First-principles data

PBE+D3(BJ) run on WMo3S3Se5 in P3m1, +3% biaxial strain in the (0001) plane finished: harmonic average of the effective mass of holes over crystal directions = 0.822 m₀, E_strained − E_unstrained = 24.43 meV per atom, average in-plane stress (tensile positive) = 6.695 GPa
GFN1-xTB (tight binding) run on SnGeSi4N8 in R3m, no. 160 finished: harmonic average of the effective mass of holes over crystal directions = 0.793 m₀, modulus of rigidity (Hill average) = 162.4 GPa, modulus of elasticity (Hill average) = 388.2 GPa, elastic modulus C11 = 424.5 GPa, elastic modulus C12 = 94.30 GPa
LDA run on ZnSnO3 in R3c, no. 161, biaxially strained by +2% in the (0001) plane (remark: doubtful) finished: harmonic average of the effective mass of holes over crystal directions = 3.326 m₀
LDA run on CdZn3Se2Te2 in Pm, no. 6, 1 GPa (remark: doubtful) finished: harmonic average of the effective mass of holes over crystal directions = 0.438 m₀
PBEsol run on Ga2AlN3 in P3m1, -0.75% biaxial strain in the (0001) plane finished: harmonic average of the effective mass of holes over crystal directions = 0.604 m₀, E_strained − E_unstrained = 1.799 meV per atom, average in-plane stress (tensile positive) = -3.381 GPa
PBE+D3(BJ) run on W2MoS5Se in Cm, no. 8, -1% [010] uniaxial strain finished: harmonic average of the effective mass of holes over crystal directions = 0.702 m₀, E_strained − E_unstrained = 1.331 meV per atom, uniaxial stress σ (positive in tension) = -2.309 GPa
PBE+D3(BJ) run on YPbPI2 in P-6m2, no. 187, 2 GPa finished: harmonic average of the effective mass of holes over crystal directions = 0.571 m₀
PBEsol run on elpasolite Cs2NaBiF6 in Fm-3m finished: harmonic average of the effective mass of holes over crystal directions = 5.336 m₀